DFT results

Calculations on a free-standing (001) film of 3 cation layers cut from polar orthorhombic (Pca21) HfO2 (polar axis c, bare) with r2SCAN+rVV10 (remark: not checked against measurements; it may have no barrier to the lower form; only metastable) yield a separation of cation layers 1 and 2 (layer 1 at the face with positive polarization charge) of 2.440 Å and a separation of cation layers 2 and 3 (layer 1 at the face with positive polarization charge) of 2.500 Å.
With r2SCAN+rVV10, we obtain for an antipolar o-ZrO₂ (011) film (Pbca, freestanding, 8 cation layers thick) (Miller indices referred to a 10.1 × 5.3 × 5.1 Å cell, clean surface) (remark: not checked against measurements) a cation sublattice layer spacing L1–L2 (L1 at the surface, both faces averaged) of 1.644 Å, a cation sublattice layer spacing L2–L3 (L1 at the surface, both faces averaged) of 1.885 Å, a cation sublattice layer spacing L3–L4 (L1 at the surface, both faces averaged) of 1.821 Å and a cation sublattice layer spacing L4–L5 (L1 at the surface, both faces averaged) of 1.835 Å.
With r2SCAN+rVV10, we obtain for a free-standing (001) film of 7 cation layers cut from polar orthorhombic (Pca21) Hf0.5Zr0.5O2 (polar axis c, Hf and Zr in alternate planes, bare, faces named by its polarization as cut) (remark: not checked against measurements; the film left that phase as it relaxed, and what it became depends on the search) a separation of cation layers 1 and 2 (layer 1 at the face with positive polarization charge) of 2.705 Å, a separation of cation layers 2 and 3 (layer 1 at the face with positive polarization charge) of 2.665 Å, a separation of cation layers 3 and 4 (layer 1 at the face with positive polarization charge) of 2.646 Å, a separation of cation layers 4 and 5 (layer 1 at the face with positive polarization charge) of 2.641 Å, a separation of cation layers 5 and 6 (layer 1 at the face with positive polarization charge) of 2.656 Å and a separation of cation layers 6 and 7 (layer 1 at the face with positive polarization charge) of 2.645 Å.